Calculated properties

Task: estimate the r²SCAN+rVV10 shifted to the HSE06 gap result for Rb2NaInI4 (P2/m).
Answer: onset of direct absorption at 1 per μm 3.56 eV, calculated onset above band gap 0.18 eV, onset of direct absorption at 10 per μm 3.94 eV, direct absorption at 589 nm 0.00 per μm and efficiency of an ideal solar cell 0.5 μm thick by direct absorption 1.0 %